First-principles data

HISS run on an O vacancy with added H near the interface of amorphous SiO2 on amorphous InGaZnO4 (model 2), 6.6 Å into the amorphous InGaZnO4 from interface 1 (remark: one site in one model; the passivant doesn't stay bonded at the defect; not checked against measurements) finished: binding energy (positive if bound) relative to a free H atom (charge +1 before and after) = 3.88 eV